ZrPd [Cmcm] by MACE-MPA-0 (a learned potential that was trained on PBE), at its own relaxed structure and not DFT's -> volume 19.3 Å^3/atom
2D layered perovskite cesium antimony iodide by HSE06 -> theoretical direct band gap 2.04 eV
A15 Mo3Si [Pm-3n] by rev-vdW-DF2 -> C$_{33}$ 480 GPa, C$_{44}$ 111 GPa, C$_{66}$ 111 GPa; vs expt.: C44 130 GPa (single crystal, nanoindentation)
orthorhombic NaBaP$_3$O$_9$ [P2$_1$2$_1$2$_1$] by vdW-DF2 -> theoretical direct band gap 5.06 eV
chalcopyrite copper aluminum diselenide by HSE06 -> theoretical direct band gap 2.28 eV; vs expt.: band gap 2.67 eV (chalcopyrite)
orthorhombic yttrium orthoferrite by PBE+D3 (remark: the highest of several in any direction) -> zone-centre longitudinal optic mode frequency 554 1/cm
hexagonal Cs$_2$W$_3$O$_9$(TeO$_3$) [P6$_3$] by PBEsol -> theoretical E$_g$ 2.81 eV
spinel CdSc$_2$S$_4$ by vdW-DF2 -> cell parameter a 11.019 Å; vs expt.: a = 10.733 Å (spinel)